Simulation summary

A PKA on the Si sublattice of Si3N4 (β-Si3N4 type, PKA coordinated by 4 N, 182-atom supercell, 0 K, recoil direction about 3° from [-1010] and 55° from the direction to a bonded neighbor, impact parameter 0.9 Å with the N atom 3.2 Å ahead, PKA energy 74 eV, single trajectory) was studied in r2SCAN molecular dynamics, where its residual N vacancy count equals 0.00, its residual Si vacancy count equals 1, its total number of atoms left in interstitial, off-lattice or antisite positions equals 4, its number of same-species replacements equals 0.00 and its distance between the initial and final positions of the primary knock-on atom (PKA) equals 5.3 Å.